Simulation summary

r2SCAN predicts that LaMg3Ga2 (C2/m) has an elastic constant (C44) of 42.8 GPa, an elastic constant (C55) of 42.9 GPa, an elastic constant (C66) of 50.5 GPa, an elastic constant (C15) of -7.8 GPa, an elastic constant (C25) of 5.1 GPa and an elastic constant (C35) of 4.8 GPa.
r2SCAN predicts that sodium hafnium vanadium selenide (Na₃HfV₂Se₆) (No. 12) has a distance to the next valence band of its spin of 0.00 eV.
r2SCAN+rVV10 shifted to the HSE06 gap gives barium scandium phosphide (Ba₃ScP₃) (No. 62) a refractive index at long wavelengths of 2.77, an electronic permittivity of 7.69, a refractive index at 589 nm of 3.58, a birefringence at long wavelengths of 0.047, a birefringence at 589 nm of 0.201 and an onset of direct absorption at 1 per μm of 1.77 eV.
r2SCAN predicts that intermetallic V₅Mn₄Rh (No. 123) has a states at the Fermi level per eV per atom of its element (V 3d) of 0.62, a states at the Fermi level per eV per atom of its element (Mn 3d) of 0.36 and a states at the Fermi level per eV per atom of its element (Rh 4d) of 0.43.
r2SCAN predicts that tantalum gallium silicide (Ta₅GaSi₂) (No. 140) has a reflectance (450 nm) of 46 %, a reflectance (550 nm) of 50 %, a reflectance (633 nm) of 52 % and a reflectance (650 nm) of 52 %.
r2SCAN+U gives vanadium oxide (V₉O₁₇) (No. 2) an elastic constant (C44) of 88.9 GPa, an elastic constant (C55) of 112 GPa, an elastic constant (C66) of 120 GPa, an elastic constant (C14) of -17.1 GPa, an elastic constant (C15) of 24.1 GPa and an elastic constant (C16) of 19.9 GPa.
r2SCAN+rVV10 gives strontium indium selenide (Sr₅InSe₆) (No. 12) a magnetic moment of 0.00 μB/atom.
r2SCAN gives intermetallic LaMg₂In₃ (No. 194) a quadrupole coupling size (Mg) of 3.39 MHz and a highest NQR line (Mg) of 1.02 MHz.